PBEsol on r2SCAN geometries run on non-crystalline HfO2 confined between the (001) faces of two Ti3AlC electrodes, model's only Ti atom bonded to three Al and two C in the electrode in a stack (remark: atoms' shifts narrowly missed their lab check; one small model of the interface; the stack's own moments are left out) finished: Ti 2p binding-energy shift in the initial-state approximation with respect to the mean peak position in the electrode interior = -0.17 eV